Calculated properties

formula; symmetry; functional; cell volume per atom [A^3/atom]
ZnSnPSb; I212121; DFT-PBEsol; 26.4